DFT results

Calculations on manganese dihydrogen pyrophosphate (C2/c) with r2SCAN+U yield an average volume per atom of 10.8 Å3/atom.
Calculations on the (001) surface plane of Ag1 Cu7 (Pmmm) with r2SCAN meta-GGA (remark: on the Cu side of (001), next to Cu) yield an energy barrier for H2O dissociation from the molecularly adsorbed state (r²SCAN) of 0.81 eV, a dissociative adsorption barrier of gas-phase H2O (r2SCAN) of 0.31 eV, a r2SCAN energy of H2O fragments coadsorbed on neighboring sites of -0.75 eV and a r2SCAN transition-state energy for H2O dissociation of 0.307 eV.
Calculations on an Al_i center in hexagonal GST147 (P-3m1) with a hydrogen-like model (on r2SCAN+rVV10's band mass) (remark: a hydrogen-like estimate) yield a donor CTL below the CB minimum of 0.00 eV.
With the study of a defect (r2SCAN+rVV10, against HSE06's band edges), we obtain for a Cu_i center in Ga1 Hg1 Sb1 Te1 (R3m) a defect formation energy (DFE) with EF at the center of the band gap, under defect-favoring growth conditions of 0.73 eV and an energy to form the interstitial from its elemental reservoir at a mid-gap Fermi level of 0.70 eV.
Calculations on Ge1 Ni5 (Cmme) with r2SCAN meta-GGA yield an average volume per atom of 10.9 Å3/atom.
Calculations on CdInSbTe (R3m) with HSE06 hybrid DFT yield a theoretical minimum direct band gap of 0.81 eV.
Calculations on Ni4 P3 Sc1 (P4/mmm) with r2SCAN meta-GGA yield a B0 of 180 GPa.
Calculations on the (20-25) surface plane of Ir3 Ni1 Y2 (R-3m) (non-spin-polarized) with r2SCAN meta-GGA yield a workfunction of 3.54 eV.